Simulation summary

Calculations on Al3 Nb1 O6 (P1, No. 1) with r2SCAN yield a volume of 9.8 Å³ per atom.

Calculations on In1 O12 V5 (C2/c, No. 15) with r2SCAN+U yield a density of 4.17 g/cm³ and an energy above competing phases of 15 meV/atom.

With r2SCAN, we obtain for Al2 Fe1 Ni3 (P-3m1, No. 164) a shear modulus of 46 GPa and a Young's modulus of 127 GPa.

With r2SCAN, we obtain for O7 Os1 Tl2 Y1 (Cmmm, No. 65) a volume of 13.1 Å³ per atom.

With r2SCAN+DMFT at 600 K with a fixed double counting, paramagnetic, we obtain for PdAs2 (Pa-3) (double counting: fixed, bands: r2scan, kelvin: 600) a paramagnet's gap by DMFT of 0.0 eV, a mass enhancement by DMFT of 1.00, a paramagnet's largest lasting local moment along one axis by DMFT of 0.00 μB and a largest instantaneous local moment along one axis by DMFT of 0.90 μB.

With r2SCAN, we obtain for W2FePd (Cmme) a formation energy of 0.06 eV per atom.

Calculations on Cr3 Si1 Sr1 (P4/nmm, No. 129) with r2SCAN yield a formation energy of -0.15 eV per atom.

Calculations on the (10-13) surface of La3Ni26 (P-3m1) with r2SCAN yield a surface energy of 1.96 J/m².